First-principles data

GaAs(110) (clean surface), surface Ga atom (bonded to 3 As, and to S of the adsorbate; 0.2 Å below the adsorbate-free surface's top heavy atom) beside the adsorbed product of the step H2S → SH* + H* (H2S dissociates at a bond to H), coverage 0.74 × 10¹⁴ cm⁻² | r2SCAN+rVV10 (remark: the product may have lower forms) | shortest bond length Ga-As: 2.43 Å | longest bond length Ga-As: 2.55 Å | bond length Ga-S (to the adsorbate): 2.23 Å
exchange reaction TaH(CH3)2Cl2(g) + SiH4(g) → TaH2(CH3)Cl2(g) + SiH3CH3(g) | transition-state theory with Eckart tunneling on ωB97M-V//ωB97X-D3(BJ) (remark: not checked against measurements) | log10 of the rate constant in cm³ molecule⁻¹ s⁻¹ (100 °C, high-pressure limit): -28.2 | log10 of the rate constant in cm³ molecule⁻¹ s⁻¹ (200 °C, high-pressure limit): -25.3 | log10 of the rate constant in cm³ molecule⁻¹ s⁻¹ (300 °C, high-pressure limit): -23.3 | log10 of the rate constant in cm³ molecule⁻¹ s⁻¹ (400 °C, high-pressure limit): -22.0
amorphous oxide of Ga and Zn in the atomic ratio 1:5, Zn atom (bonded to 4 O; 3.88 Å from the defect) at an O vacancy (charge 0; the missing O was bonded to 1 Ga and 3 Zn; nearest metals Ga at 1.4 Å, Zn at 1.7 Å, Zn at 2.0 Å, Zn at 2.3 Å and Zn at 3.4 Å) | LAK on r2SCAN geometries (remark: such values missed their lab check; a learned potential made the glass) | quadrupole coupling C_Q of ⁶⁷Zn: -18.6 MHz
SiH3CH3* on TaSi2(10-12) (Si-terminated) with 17.7 Ta per nm² pre-adsorbed, periodic surface cell of 1.53 square nanometres | rev-vdW-DF2 (remark: it may split as it lands; the layer has a lower arrangement that the search missed) | net Bader charge on the adsorbate: -1.01 e | work function change on adsorption: -0.11 eV | highest harmonic wavenumber of the adsorbate: 3037 cm-1
silicon vacancy close to the interface between a SiO2 overlayer and 4H-SiC(1-100), interface 1, 3.7 Å deep in SiC (4H polytype), site with C coordination number 4 | TASK (remark: one site in one model; a metastable level in HSE06; the defect moves or rebonds away from this site; the same calculation in HSE06 missed its lab check) | transition level above valence band of 4H-SiC (+1/-1): 1.32 eV
orthorhombic Si2 Ti1 [Cmcm], randomly placed interstitial O atoms, 3.0 per 100 lattice sites, begun on the site that a later DFT search found | r2SCAN on PBEsol geometries | density of states at the Fermi level: 0.27 states/(eV atom)
anatase (TiO2), point defect N(O), spin magnetic moments of 2 and 1 μB in charge states +3 and +2, respectively, metastable in charge state +3 | DD-r2SCAN + one-dimensional multiphonon theory with HSE06 coupling (remark: one charge is never the lowest (negative U); one vibration describes it poorly; other routes probably dominate; depends on where the coupling is taken; such values missed their lab check badly, and real capture can be far faster) | direct multiphonon capture cross-section at 300 K (electron capture at charge +3): 3.3e-18 cm²
hexagonal Al1 N1 Ti2 [P63/mmc], point defect Sn(Ti) | DFT-r2SCAN (remark: not checked against measurements) | solution energy (against bulk Sn and bulk Ti): 3.99 eV
aqueous cleavage of the Si-P bond of SiH2(OH)-PH2 (a cluster model of phosphorus-doped silicon) by HF2⁻ with NH4⁺, extra explicit H2O: 3, etchant: 1 mol/L, preassociated, mechanism: associative | ωB97M-V/SMD//B3LYP-D4 (remark: this method missed its lab check) | electronic energy of the reactant complex relative to the separated reactants: -29.1 kJ/mol | electronic energy of the first transition state relative to the separated reactants (Si-F forms and 2 H transfers): 4.4 kJ/mol | electronic energy of the intermediate relative to the separated reactants (adduct): -23.0 kJ/mol | electronic energy of the second transition state relative to the separated reactants (Si-P breaks and 2 H transfers): 0.5 kJ/mol | electronic energy of the product complex relative to the separated reactants: -134.0 kJ/mol
(2×1)-reconstructed Si(100) surface with each dimer atom capped by a single I, etch step (*Si)2(*SiI)SiI + H2O(g) → (*Si)2(*SiI)Si(OH) + HI(g) (H2O replacing I), lateral cell size: 1.18 nm² | RPBE//r2SCAN+rVV10 (remark: r2SCAN+rVV10 missed its lab check on barriers; a higher saddle may lie on the way; includes the strain of a crowded layer) | activation barrier (from the adsorbed state): 1.23 eV | transition-state energy (relative to the separated reactants): 1.28 eV | reverse barrier (from the adsorbed products): 1.65 eV | overall barrier (largest rise from any state to a later one, desorption included): 1.28 eV
SiH2I adsorbed on Si-terminated tetragonal MoSi2(112) precovered with 5.6 I per nm², 1.24 nm² cell | rev-vdW-DF2 (remark: this method missed its lab check on clean surfaces; the surface itself rearranges; the layer rearranges into a higher form than its reference, and a lower one may exist; an adsorbed state may be short-lived; the search may have missed a lower arrangement of the layer) | formation energy (against SiH4(g), HI(g) and H2(g)): -0.81 eV | change in adsorption energy from the clean surface (positive if weaker): 0.90 eV
additional O atom in a-W36Si14N50, without quantum tunnelling, averaged across cells | RPBE + harmonic transition-state theory on rescaled r2SCAN geometries and vibrations (remark: not checked against measurements; for H in metallic glasses such barriers are mostly above the measured ones; a learned potential made the glass; may be off by several orders of magnitude) | log10 of the diffusivity in m²/s (25 °C): -65.0 | log10 of the diffusivity in m²/s (100 °C): -53.3 | log10 of the diffusivity in m²/s (400 °C): -32.4